Calculated properties

DFT (PBEsol) predicts that GaCuSr (P4/nmm) has a bulk elastic modulus of 40 GPa.

HSEsol+SOC predicts that TiZr₃N (Pm3̄m) has a bulk elastic modulus of 156 GPa.

PET-OMat-S (machine-learned potential) predicts that ZnMn₂Y (R3m) has a bulk elastic modulus of 71 GPa.

DFT (r2SCAN) gives PbSnSi₂O₈ (Cmmm) a bulk elastic modulus of 239 GPa.

Stillinger-Weber (force field) gives ordered Zn₀.₇₅Cd₀.₂₅S₀.₅Se₀.₅ (Cm) a bulk elastic modulus of 73 GPa.

DFT (PBEsol) predicts that Bi₂SnSr₂ (Cmc2₁) has a bulk elastic modulus of 30 GPa.

DFT (PBEsol) gives Co₂SrO₃ (Cmmm) a bulk elastic modulus of 108 GPa.

EAM (force field) predicts that PtWTaTi (F4̄3m) has a bulk elastic modulus of 200 GPa.

BEEF-vdW gives AuNa₃O (Pm3̄m) a bulk elastic modulus of 32 GPa.

PET-MAD-S 1.6 (machine-learned potential) predicts that In₄Al₃P₆Bi (Cm) has a bulk elastic modulus of 65 GPa.

PET-OMat-S (machine-learned potential) gives SnAl₄Ni (P4/mmm) a bulk elastic modulus of 71 GPa.

PET-OMat-S (machine-learned potential) gives TiCuZnGa (Pmmm) a bulk elastic modulus of 113 GPa.

DFT (PBEsol) predicts that SnZnCu₄ (F4̄3m) has a bulk elastic modulus of 127 GPa.

CHGNet 0.3.0 (machine-learned potential) gives HfSn₂O₄ (P4₂/mbc) a bulk elastic modulus of 34 GPa.

DFT (PBEsol) predicts that Ba3SrCo2Pd2N2 (Fmmm) has a bulk elastic modulus of 71 GPa.

SevenNet-0 (machine-learned potential) predicts that ordered Sc₀.₄Ga₀.₄In₀.₂N (Immm) has a bulk elastic modulus of 192 GPa.

DFT (PBEsol) gives Na2AgF3 (Immm) a bulk elastic modulus of 55 GPa.

PET-OMAD-S (machine-learned potential) gives SnIn₇Au₄ (P4̄3m) a bulk elastic modulus of 68 GPa.

PET-OMat-S (machine-learned potential) gives Mg3Rh2Au (Cmmm) a bulk elastic modulus of 105 GPa.

PET-MAD-S 1.6 (machine-learned potential) gives BiCa₂I (R3̄m) a bulk elastic modulus of 25 GPa.

PET-OMat-S (machine-learned potential) gives InPdAuLa (R3m) a bulk elastic modulus of 71 GPa.

DFT (PBEsol) gives ordered HgS₀.₅Se₀.₅ (I4̄2d) a bulk elastic modulus of 56 GPa.

SevenNet-0 (machine-learned potential) gives Cu₂CaSe₂ (P3̄m1) a bulk elastic modulus of 60 GPa.

DFT (r2SCAN) predicts that SrO (P6₃/mmc) (initially wurtzite) has a bulk elastic modulus of 75 GPa. In experiments on SrO (Fm-3m), the bulk modulus is 89.28 GPa (298 K, isothermal).